Computed values

compound	space group	case	theory	remark	result
MnCu2Ga	Fm-3m	-	GGA-PBEsol	-	lowest q = 0 optical phonon frequency ν_opt (minus sign if imaginary) 155.3 cm^-1
Sc2Pt5Zn	-	(100) film, about 8 Å thick (on the ordered crystal's own axes)	r²SCAN	-	mean density of states in a window of roughly ±0.2 eV centred on EF 0.356 states/eV per atom
zinc bromide	-	2D form	r2SCAN+D3(BJ)-ATM	-	EA 3.2 eV
tetragonal CdMgSi₂P₄	I4̄	zinc at the cadmium position, 1-in-4 replacement	optPBE-vdW	-	energy of substitution -0.3 eV
orthorhombic AlZnLa	Pnma	neutral missing aluminum atom, 24-atom supercell, elemental reference states	HSE	doubtful: it includes the strain energy of another functional's geometry	formation energy E_f 2.0 eV
trigonal AuYSi	P31m	lithium at the gold position, 1-in-9 replacement	PET-OMAD-S (machine-learned potential)	-	energy of substitution 0.3 eV
scandium oxybromide	-	2D form	r²SCAN	-	EA 3.9 eV
orthorhombic magnesium orthogermanate	Imma	niobium at the germanium position, 1-in-4 replacement	r²SCAN	-	lattice constant a 6.009 angstrom; lattice constant b 5.930 angstrom; unit cell dimension c 8.348 angstrom; ⟨dNN⟩ (dopant site, 6-fold coordination) 2.053 angstrom; relative change in volume per atom 2.947 %
SiBiTe3	-	Sn substituting for Bi in a sheet, 25% Sn	r²SCAN	-	vertical height h between the lowest and highest atoms 4.000 angstrom; ⟨dNN⟩ (dopant site, 6-fold coordination) 3.112 angstrom; per-atom area change ΔA/A0 -1.056 %
rhombohedral ZnHf₂C	R3̄m	-	GGA-PBEsol	-	bulk modulus 132 GPa
trigonal Sc₃Si₅	P31m	neutral interstitial scandium, 24 atoms/cell	r²SCAN	-	maximum host-atom displacement 2.464 angstrom
tetragonal CoPrGe₃	I4mm	(1 0 0) face, 4.2 Å thick film	GGA-PBEsol	doubtful	nearest-neighbor distance averaged over all atoms 2.474 angstrom; distance between the top and bottom atomic planes of the slab 2.886 angstrom; minimum atomic pair distance r_min 2.322 angstrom